First-principles data

Within HSE06, interstitial H at the interface between SiO$_2$ and Si$_{0.5}$Ge$_{0.5}$(001) strained to the Si lattice (4.0 Å into the Si0.5Ge0.5 from interface 2, bonded to 2 Si at charge +1, bonded to 1 Si at charge -1) (remark: one site in one model; shallow levels aren't counted; its depth differs with its charge) is found to have a charge state with minimum formation energy at the Si$_{0.5}$Ge$_{0.5}$ VBM of 1 e and an equilibrium charge state with E$_F$ at the conduction band edge of Si$_{0.5}$Ge$_{0.5}$ of -1 e.
a Si dangling bond (backed by one Ge, one O and one Si) with As in place of the Si near the interface of HfO2/SiO2 on Si0.5Ge0.5(001) strained to Si (0.6 Å into the Si0.5Ge0.5 from interface 1, the upper (001) face of Si0.5Ge0.5 against SiO2) was studied in TASK (remark: one site in one model; shallow levels aren't counted), where its charge state with minimum formation energy at the Si$_{0.5}$Ge$_{0.5}$ VBM equals 0.00 e and its equilibrium charge state with E$_F$ at the conduction band edge of Si$_{0.5}$Ge$_{0.5}$ equals -2 e.